InAl3N4 in P-6m2, no. 187 by vdW-DF-cx => electron effective mass 0.22 m_e